Calculations on a surface Ti atom (bonded to 5 O, and to N of the adsorbate; 1.6 Å below the adsorbate-free surface's top heavy atom) beside intact adsorbed 1,2,4-triazole on hydroxylated anatase TiO2 (001) facet with 4.7 singly coordinated OH groups per nm² (θ = 0.78 nm⁻²) with r2SCAN ΔSCF on r2SCAN+rVV10 geometries (remark: the real surface's full reconstruction is left out; less sure for a transition metal in a compound) yield a Ti 2p3/2 core-level shift with respect to the substrate line of 0.03 eV, an initial-state contribution to the Ti 2p3/2 core-level shift relative to the substrate peak of -0.08 eV and a final-state (screening) contribution to the Ti 2p3/2 binding energy shift from the substrate line of 0.11 eV.
Calculations on a surface Ti atom (bonded to 5 N and H; 0.1 Å below the adsorbate-free surface's top heavy atom; one of 2 alike) beside intact adsorbed SiH2 on bare, unpassivated (100) TiN (θ = 0.86 nm⁻²) with RPBE ΔSCF on r2SCAN+rVV10 geometries (remark: its lab check passed, but had no case like this) yield a Ti 2p3/2 core-level shift with respect to the substrate line of 0.03 eV.